{"compound": "MoMn2B4", "space_group": "No. 71", "method": "BEEF-vdW", "remark": "doubtful: it includes the strain energy of another functional's geometry", "formation energy from the elements [eV/atom]": -0.5}
{"compound": "BaTa2Se3S3", "space_group": "No. 8", "method": "HSE06 hybrid DFT", "formation energy from the elements [eV/atom]": -1.1}
{"compound": "Rh4CoNi5", "space_group": "No. 12", "method": "HSE06 hybrid DFT", "remark": "doubtful: it includes the strain energy of another functional's geometry", "formation energy from the elements [eV/atom]": -0.1}
{"compound": "HfZr4Ag", "space_group": "No. 123", "method": "PET-OMat-S (machine-learned potential)", "formation energy from the elements [eV/atom]": 0.0}
{"compound": "Hf3Zr3GaBi2", "space_group": "No. 189", "method": "HSE06 hybrid DFT", "remark": "doubtful: it includes the strain energy of another functional's geometry", "formation energy from the elements [eV/atom]": -0.5}
{"compound": "ordered ZnS0.4Se0.2Te0.4", "space_group": "No. 119", "method": "r2SCAN meta-GGA", "formation energy from the elements [eV/atom]": -0.7}
{"compound": "ZrTi2N4", "space_group": "No. 63", "method": "r2SCAN meta-GGA", "formation energy from the elements [eV/atom]": -1.7}
{"compound": "CaYPd4Al2", "space_group": "No. 187", "method": "DFT-LDA", "remark": "doubtful: it includes the strain energy of another functional's geometry", "formation energy from the elements [eV/atom]": -0.9}
{"compound": "Ni6Ag2Co3CuSn4", "space_group": "No. 8", "method": "GGA-PBEsol", "formation energy from the elements [eV/atom]": 0.0}
{"compound": "ScRuIn", "space_group": "No. 189", "method": "GGA-PBEsol", "formation energy from the elements [eV/atom]": -0.3}
{"compound": "Zr4MnRh3", "space_group": "No. 123", "method": "r2SCAN meta-GGA", "formation energy from the elements [eV/atom]": -0.6}
{"compound": "ordered BaSe0.25Te0.75", "space_group": "No. 65", "method": "PET-OMAD-S (machine-learned potential)", "formation energy from the elements [eV/atom]": -1.8}
{"compound": "Co2NiAl4", "space_group": "No. 160", "method": "AM05", "remark": "doubtful: it includes the strain energy of another functional's geometry", "formation energy from the elements [eV/atom]": -0.3}
{"compound": "BaIr2As2", "space_group": "No. 139", "method": "r2SCAN+D3(BJ)-ATM+SOC", "remark": "doubtful: it includes the strain energy of another functional's geometry", "formation energy from the elements [eV/atom]": -0.7}
{"compound": "Hf2ZrS3Se3", "space_group": "Cm", "method": "rev-vdW-DF2", "formation energy from the elements [eV/atom]": -1.5}
{"compound": "MgAsP", "space_group": "No. 33", "method": "vdW-DF-cx", "remark": "doubtful: it includes the strain energy of another functional's geometry", "formation energy from the elements [eV/atom]": -0.3}
{"compound": "CsYLuBr7", "space_group": "Amm2", "method": "LAK", "remark": "doubtful: it includes the strain energy of another functional's geometry", "formation energy from the elements [eV/atom]": -2.2}
{"compound": "BaCuBiSe3", "space_group": "No. 11", "method": "MACE-MPA-0+D3(BJ) (machine-learned potential)", "formation energy from the elements [eV/atom]": -0.9}
{"compound": "Cs2GeBr3Cl2I", "space_group": "No. 8", "method": "HSE06 hybrid DFT", "formation energy from the elements [eV/atom]": -1.3}
{"compound": "ZnSi2O5", "space_group": "No. 63", "method": "r2SCAN meta-GGA", "formation energy from the elements [eV/atom]": -2.5}
{"compound": "Cu3Se2Cl2", "space_group": "I213", "method": "r2SCAN meta-GGA", "formation energy from the elements [eV/atom]": -0.3}
{"compound": "Zr8SeS3", "space_group": "Imm2", "method": "r2SCAN meta-GGA", "formation energy from the elements [eV/atom]": -1.2}
{"compound": "Ag2RhBr6", "space_group": "No. 162", "method": "MACE-MPA-0 (machine-learned potential)", "remark": "doubtful: it includes the strain energy of another functional's geometry", "formation energy from the elements [eV/atom]": -0.5}
{"compound": "Sc4PTeS2", "space_group": "No. 74", "method": "PET-MAD-S 1.6 (machine-learned potential)", "formation energy from the elements [eV/atom]": -1.7}